Calculated properties

Crystal; Theory; Remark; Energy difference between substitutional C and the most stable state of C there [eV]; Interstitial carbon energy relative to the most stable carbon state there [eV]
C diffusion along the Σ5(310)[001] STGB in fcc Au; r2SCAN; this method missed its lab check; 0.19; 0.00
C diffusion in bulk Cu; RPBE; the same calculation in r2SCAN missed its lab check; 0.93; 0.00